Calculated properties

According to r2SCAN+rVV10, a 2D sheet of GeBi2Te4 (R3m, no. 160) (2-layer stack) (remark: doubtful) has an ionization energy of 4.27 eV.